Calculated properties

Pollmann-Büttner model on r2SCAN+rVV10, with the ions' screening run on Tl₂PbI₄ (Cmmm, #65) finished: phonon-screened direct-exciton binding energy E_b = 0.0614 eV, phonon-screened direct exciton radius = 13.1 Å
r2SCAN run on Li₆BeO₄ (P4̄m2, #115) finished: mass density = 2.27 g cm⁻³, energy above the convex hull of competing phases = 152 meV atom⁻¹, cohesive energy E_c = 4.25 eV per atom
HSE06 run on Cd6PtO8 (Fm-3m) finished: formation enthalpy = -0.97 eV per atom
PBE run on cubic YSn₃ finished: volume = 26.4 A^3/atom
r2SCAN run on ScZrP₂ (P4/mmm, #123) finished: magnetic moment per atom = 0.00 Bohr magnetons per atom
r2SCAN run on Lu₂PtN₂ (I4/mmm, #139) finished: r2SCAN plasma frequency = 2.31 eV, Ziman resistivity ρ_e-ph at T = 77 K (r²SCAN) = 2.79 μΩ cm, r2SCAN phonon-limited TCR at 300 K = 0.41 % per K, Drude momentum relaxation time at T = 300 K calculated with r²SCAN = 49.7 fs, resistivity anisotropy ρ_max/ρ_min = 3.61, ρ_el-ph (T = 300 K, lowest-resistivity direction) = 13.96 μΩ cm
r2SCAN run on Ca7H12Cl2 (P-6) finished: volume = 13.1 A^3/atom
PBEsol run on MgPtGa (F-43m) finished: formation enthalpy = -0.60 eV per atom
r2SCAN run on Mn₂As (P4/nmm, #129) (remark: the magnetic order is undecided) finished: highest magnetic moment on any atom = 3.99 Bohr magnetons, saturation magnetisation μ_0M_s = 0.00 T, abs((N_↑ − N_↓)/(N_↑ + N_↓)) at E_F = 0.0 %, energy gain of the FM state over the most stable alternative spin configuration = -121 meV per magnetic atom [experimental value: ordered moment = 3.5 μB (tetragonal, for Mn, 290 K, Mn II site)]
r2SCAN run on RbNaNb₂O₆ (P4mm, #99) finished: formation enthalpy = -2.71 eV per atom
r2SCAN run on KBaP (F4̄3m, #216) finished: computed band-gap energy = 1.48 eV
r2SCAN, from the optical spectrum run on CaRu₂Ge₂ (I4/mmm, #139) finished: plasma frequency of the Drude term = 2.99 eV
r2SCAN run on RbBa₄Zn₂Al₃Bi (P6̄m2, #187) finished: mass density = 4.89 g cm⁻³, cohesive energy E_c = 2.68 eV per atom, electronic DOS g(E_F) = 0.127 per eV per atom
r2SCAN+rVV10 run on RhSi3As3 (Cm) finished: mass density = 5.32 g cm⁻³, energy above the convex hull of competing phases = -14 meV atom⁻¹, cohesive energy E_c = 4.55 eV per atom
a learned potential, on a structure that the potential relaxed and DFT didn't run on Cs₂Cu₃S₃ (P6₃/mcm, #193) finished: equilibrium volume V_0 from ML force field relaxation only (no DFT relaxation) = 27.12 A^3/atom, MLIP formation energy (MLIP-relaxed structure, no DFT relaxation) = -0.687 eV per atom, ML-potential decomposition energy (negative if stable, structure relaxed by the potential and not by DFT) = 89 meV atom⁻¹
r2SCAN, for the best-conducting or the mean polarisation run on Bi₂Sb (P3̄m1, #164) finished: lowest plasmon excitation energy (polarization-averaged or polarized along the best-conducting direction) = 5.25 eV
evGW0 from r2SCAN run on KGaI2Br2 (Cc) finished: minimum vertical QP gap in eigenvalue-only self-consistent GW with fixed W (evGW0) = 6.02 eV
r2SCAN+rVV10 run on Ir₃Te₈ (R3̄, #148) finished: formation enthalpy = -0.30 eV per atom
a learned potential, on a structure that the potential relaxed and DFT didn't run on Ba3ZnF4 (P4/mmm) finished: equilibrium volume V_0 from ML force field relaxation only (no DFT relaxation) = 24.22 A^3/atom, MLIP formation energy (MLIP-relaxed structure, no DFT relaxation) = -3.103 eV per atom, ML-potential decomposition energy (negative if stable, structure relaxed by the potential and not by DFT) = 93 meV atom⁻¹
HSE06 run on CsAgHfS₃ (Cmcm, #63) finished: computed smallest direct gap = 1.81 eV
r2SCAN run on LiY₂Sn₆ (Cmmm, #65) finished: frequency of the highest optical mode at q = 0 neglecting LO–TO splitting = 425 1/cm, frequency of the lowest-lying optical mode = 33 1/cm, frequency of Y vibrating in phase with its periodic images = 126 1/cm
PBEsol run on WNiIr₂ (Cmcm, #63), (0 0 1) face, spin-restricted finished: surface formation energy = 2.73 J/m²
a learned potential, Reuss's bound at 300 K, on a structure that the potential relaxed and DFT didn't run on Y₂Cu₂In (P4/mbm, #127) finished: MLIP-predicted bulk modulus (Reuss average) at 300 K = 75.2 GPa
r2SCAN with independent particles and optB86b-vdW's gap, where absorption reaches 1 per μm run on GeAs₂ (Pmc2₁, #26) (remark: by direct transitions alone, 0.24 eV above the indirect gap) finished: photon energy at which the absorption coefficient reaches 1 μm⁻¹ = 1.09 eV